Within r²SCAN, Pb<sub>2</sub>CoFe<sub>4</sub> (space group R-3m, no. 166) is found to have a magnetic moment of 1.66 μB/atom.
Within HSE, BaSr<sub>5</sub> (space group P4/mmm, no. 123) is found to have a calculated E<sub>g</sub> of 0.00 eV.
MnTa<sub>2</sub>Se<sub>4</sub> (space group C2/m, no. 12) (spins parallel) was studied in GGA-PBEsol, where its mean atomic volume equals 19.2 Å³/atom.
Within PBEsol+DMFT, VAgI<sub>4</sub> (space group C2, no. 5) is found to have a maximum long-time d-shell magnetic moment in the paramagnetic phase of 2.098 Bohr magnetons and a maximum instantaneous local moment of a d shell of 2.357 Bohr magnetons.
Within HSE, Cd<sub>3</sub>MgSeTe<sub>3</sub> (space group P3m1, no. 156) (-3.6% biaxial strain in the (0001) plane) is found to have a calculated E<sub>g</sub> of 1.33 eV.
Within GGA-PBEsol, Gd<sub>3</sub>CdO (space group R-3m, no. 166) (-3% uniaxial strain along [0001], other dimensions held) is found to have a magnetic moment of 0.00 μB/atom.
Hg<sub>2</sub>TlRbSb<sub>2</sub> (space group P-3m1, no. 164) was studied in MACE-MPA-0+D3(BJ) (machine-learned potential), where its Voigt–Reuss–Hill shear modulus equals 10.99 GPa, its Young's modulus (Voigt–Reuss–Hill average) equals 29.02 GPa, its C<sub>11</sub> equals 60.96 GPa, its C<sub>12</sub> equals 33.88 GPa, its C<sub>13</sub> equals 24.23 GPa and its C<sub>33</sub> equals 20.38 GPa.
NbMnCdZnO<sub>6</sub> (space group P1, no. 1) (spins ferromagnetic) was studied in r2SCAN+rVV10 (remark: doubtful: it includes the strain energy of another functional's geometry), where its ΔE<sub>f</sub> equals -2.14 eV/atom.
Within DFT-LDA, Hf1 S2 Se2 Ta1 (space group C2/m) is found to have a D(E) averaged from about 0.2 eV below to about 0.2 eV above E<sub>F</sub> of 0.372 states/eV per atom.
MoTi<sub>2</sub>S<sub>4</sub>Se<sub>2</sub> (space group Cm, no. 8) was studied in rev-vdW-DF2, where its ΔE<sub>f</sub> equals -1.11 eV/atom.
Within PBEsol+SOC, FeAcO<sub>6</sub>Br (space group P312, no. 149) is found to have a magnetic moment of 0.22 μB/atom.
CuHgAlSe3 (space group Cm) was studied in SG4, where its minimum optical phonon frequency ω<sub>min</sub> at the Γ point (imaginary modes negative) equals 30.87 1/cm.
TaNbW6 (space group Cmmm) was studied in GGA-PBEsol (remark: doubtful), where its D(E) averaged from about 0.2 eV below to about 0.2 eV above E<sub>F</sub> equals 0.338 states/eV per atom.
Within DD-RSH-CAM, HgAuCsSe<sub>2</sub> (space group Cmme, no. 67) (on the lattice of CsAuHgS2) is found to have a calculated minimum direct band gap of 2.671 eV.
Within r²SCAN, B2 MoW (+1% biaxial strain in the (001) plane) is found to have a ρ<sub>calc</sub> of 14.49 g/cm³, an average nearest-neighbor distance of 2.751 angstrom, a minimum first-shell distance around W of 2.751 angstrom, a largest W–ligand distance in the first coordination shell of 2.751 angstrom and a relative change in the (001) interplanar spacing of -0.684 %.
K2YBiS4 (space group P2/m) was studied in GGA-PBEsol, where its minimum optical phonon frequency ω<sub>min</sub> at the Γ point (imaginary modes negative) equals 59.78 1/cm, its mean clamped-ion dielectric constant equals 6.114 and its zero-frequency electronic refractive index (directional average) equals 2.473.
Within PBEsol+DMFT, CuClI (space group P-1) (+1.5% uniaxial strain along [100], other dimensions held) is found to have a maximum long-time d-shell magnetic moment in the paramagnetic phase of 0.014 Bohr magnetons, a maximum instantaneous local moment of a d shell of 0.302 Bohr magnetons and an effective mass enhancement of 1.004.
Within rVV10, C<sub>4</sub>H<sub>4</sub>GaI<sub>3</sub>N<sub>2</sub> (space group P-1, no. 2) (+0.8% biaxial strain in the (001) plane) (remark: doubtful) is found to have an electron band mass of 4.75 m0.
21H-SiC (+1% biaxial strain in the (0001) plane) was studied in r²SCAN, where its strain-induced change in total energy equals 3.923 meV atom⁻¹ and its average in-plane stress (σ<sub>xx</sub> + σ<sub>yy</sub>)/2 (tensile > 0) equals 5.969 GPa.
YHCl<sub>2</sub> (space group P6<sub>3</sub>/mmc, no. 194) (+1% uniaxial strain along [1-100]) was studied in DFT-LDA, where its hole eff. mass (directional harmonic avg.) equals 1.652 m0.
Within WC, Ta3MoW2C3 (space group P3m1) is found to have a D(E) averaged from about 0.2 eV below to about 0.2 eV above E<sub>F</sub> of 0.327 states/eV per atom.
Within DFT-LDA, ReHfSnS<sub>6</sub> (space group P3m1, no. 156) is found to have a D(E) averaged from about 0.2 eV below to about 0.2 eV above E<sub>F</sub> of 0.354 states/eV per atom, a spin polarization near the Fermi level of 29.13 % and a largest local magnetic moment (spin contribution) of 0.603 Bohr magnetons.
Within r²SCAN, CuPtZr<sub>4</sub> (space group I422, no. 97) (-2% biaxial strain in the (100) plane) is found to have a c of 5.179 angstrom, a ρ<sub>calc</sub> of 8.908 g/cm³, an average nearest-neighbor distance of 2.733 angstrom, a minimum first-shell distance around Cu of 2.589 angstrom, a largest Cu–ligand distance in the first coordination shell of 2.869 angstrom and a relative change in the (100) interplanar spacing of 2.622 %.
Within DFT-LDA, Mn<sub>2</sub>NbTe<sub>6</sub> (space group C2/m, no. 12) is found to have a magnetic moment of 0.43 μB/atom.
Within MACE-MPA-0 (machine-learned potential), Ir<sub>3</sub>Ba<sub>2</sub>O<sub>8</sub> (space group C2/m, no. 12) (+1.2% biaxial strain in the (001) plane) is found to have a mean atomic volume of 15.8 Å³/atom.
V<sub>2</sub>CSb (space group P6<sub>3</sub>/mmc, no. 194) was studied in PET-OMat-S (machine-learned potential), where its bulk modulus K equals 147 GPa.
Within HSE, NiLi<sub>2</sub>Br<sub>5</sub> (space group Cm, no. 8) (+0.8% biaxial strain in the (010) plane) is found to have a calculated E<sub>g</sub> of 1.00 eV.
Pb5SnS6 (space group C2/m) was studied in HSE, where its ρ<sub>calc</sub> equals 7.106 g/cm³, its average nearest-neighbor distance equals 2.946 angstrom, its unit-cell edge length a equals 7.278 angstrom, its b lattice parameter equals 12.61 angstrom, its c equals 7.278 angstrom and its lattice angle β of the conventional cell equals 109.5 deg.
PtLaSn<sub>2</sub> (space group Cmcm, no. 63) was studied in r²SCAN, where its ΔE<sub>f</sub> equals -0.87 eV/atom.
AlGaSb<sub>2</sub> (space group Cm, no. 8) was studied in r²SCAN, where its mean distance d<sub>avg</sub> of the 4 nearest atoms from the Sb site equals 2.668 angstrom.
Within N12, CoWGe (space group Pnma, no. 62) (on the lattice of TiCoGe) is found to have a D(E) averaged from about 0.4 eV below to about 0.4 eV above E<sub>F</sub> of 0.735 states/eV per atom.
AuCs<sub>2</sub>H<sub>5</sub> (space group I4mm, no. 107) (-2% biaxial strain in the (001) plane) was studied in PBEsol+D4, where its electron band mass equals 0.67 m0.